Co2 Fe3 Ni1 [P4/mmm, tetragonal], (110) surface plane, 8.0-Å-thick slab
functional: DFT (PBEsol)
E_vac − E_F: 4.92 eV